DFT results

Calculations on the etch step CF3I(g) → CF3 (on 1 Hf and 1 O) + I (on 2 Hf) (CF3I breaking its C-I bond) on bare m-HfO2(-111) surface (1.31 nm² supercell) with r²SCAN+rVV10 yield a q_Bader(Hf, reacting atom) at the TS of 2.68 e, a q_Bader(O, reacting atom) at the TS of -1.14 e, a q_Bader(C, reacting atom) at the TS of 2.13 e and a q_Bader(I, reacting atom) at the TS of -0.33 e.